At the r2SCAN+rVV10 level, Pd2AuF6 (space group C2/m) shows an elastic constant (C11) of 64.0 GPa, an elastic constant (C12) of 16.6 GPa, an elastic constant (C13) of 23.8 GPa, an elastic constant (C22) of 48.9 GPa, an elastic constant (C23) of 33.5 GPa and an elastic constant (C33) of 34.6 GPa.
According to r²SCAN, Li2B6O9F2 (space group Cc) has an elastic constant (C46) of -0.5 GPa.
According to r²SCAN, V2RuSi (space group Ama2) has an elastic constant (C44) of 164 GPa, an elastic constant (C55) of 127 GPa and an elastic constant (C66) of 132 GPa.
At the r²SCAN level, Sr4AuZn3 (space group Pmm2) shows an elastic constant (C11) of 39.0 GPa, an elastic constant (C12) of 25.2 GPa, an elastic constant (C13) of 23.5 GPa, an elastic constant (C22) of 48.9 GPa, an elastic constant (C23) of 24.4 GPa and an elastic constant (C33) of 34.4 GPa.
At the r²SCAN level, Ca7Ag2Au2 (space group Imm2) shows an elastic constant (C44) of 10.1 GPa, an elastic constant (C55) of 20.7 GPa and an elastic constant (C66) of 17.6 GPa.
At the r2SCAN+rVV10 level, Mg3Sb2 (space group C2/m) shows an elastic constant (C46) of 8.1 GPa.
At the r²SCAN level, BaPd4Ga4 (space group I4/m) shows an elastic constant (C16) of -10.7 GPa.
At the r²SCAN level, ZrAuZn11 (space group C2/m) shows an elastic constant (C46) of 2.2 GPa.
According to r²SCAN, MgNiIn3 (space group P21/m) has an elastic constant (C44) of 37.5 GPa, an elastic constant (C55) of 29.8 GPa, an elastic constant (C66) of 19.3 GPa, an elastic constant (C15) of 2.5 GPa, an elastic constant (C25) of -5.1 GPa and an elastic constant (C35) of 12.4 GPa.
At the r²SCAN level, CaYIr6B4 (space group Pmmm) shows an elastic constant (C44) of 141 GPa, an elastic constant (C55) of 139 GPa and an elastic constant (C66) of 139 GPa.
According to r2SCAN+rVV10, La(H2PO2)3·H2O (space group P-1) has an elastic constant (C44) of 7.7 GPa, an elastic constant (C55) of 5.2 GPa, an elastic constant (C66) of 9.4 GPa, an elastic constant (C14) of 0.3 GPa, an elastic constant (C15) of -2.1 GPa and an elastic constant (C16) of -0.5 GPa.
According to r²SCAN, LaPd3Ge (space group Cmcm) has an elastic constant (C44) of 32.2 GPa, an elastic constant (C55) of 26.1 GPa and an elastic constant (C66) of 36.1 GPa.
According to r²SCAN, YMo2SbO9 (space group C2/c) has an elastic constant (C11) of 130 GPa, an elastic constant (C12) of 41.3 GPa, an elastic constant (C13) of 29.8 GPa, an elastic constant (C22) of 77.9 GPa, an elastic constant (C23) of 35.1 GPa and an elastic constant (C33) of 71.2 GPa.
According to r²SCAN, La2Zn4GeSi3 (space group P-4m2) has an elastic constant (C11) of 117 GPa, an elastic constant (C12) of 63.2 GPa, an elastic constant (C13) of 63.3 GPa, an elastic constant (C33) of 145 GPa, an elastic constant (C44) of 58.6 GPa and an elastic constant (C66) of 38.1 GPa.
According to r²SCAN, Ca2Mg2Al15 (space group R-3m) has an elastic constant (C11) of 117 GPa, an elastic constant (C12) of 46.4 GPa, an elastic constant (C13) of 43.0 GPa, an elastic constant (C33) of 116 GPa, an elastic constant (C44) of 22.0 GPa and an elastic constant (C14) of -3.0 GPa.
According to r²SCAN, CaPdAu5 (space group I-4m2) has an elastic constant (C11) of 159 GPa, an elastic constant (C12) of 114 GPa, an elastic constant (C13) of 88.7 GPa, an elastic constant (C33) of 198 GPa, an elastic constant (C44) of 18.7 GPa and an elastic constant (C66) of 48.6 GPa.